HfF4 (100), ligand transfer F* + HCl → Cl* + HF, which hands Cl to a top Hf atom (originally bonded to 6 F), 1.52 nm² cell | HSE06-D3(BJ)//r2SCAN+rVV10 (remark: r2SCAN+rVV10 missed its lab check on barriers) | activation energy from the adsorbed state 0.59 eV | transition state energy with respect to the separated reactants -0.01 eV | activation energy of the reverse reaction, measured from the adsorbed products 0.23 eV | Ea,overall (largest rise from any state to a later one, incl. desorption) 0.75 eV
electron-induced dipolar dissociation of gaseous CFCl2Br into Cl⁻ and CFClBr⁺ | CCSD(T)//ωB97X-D3(BJ) (remark: not checked against measurements) | 0 K thermochemical threshold energy 7.75 eV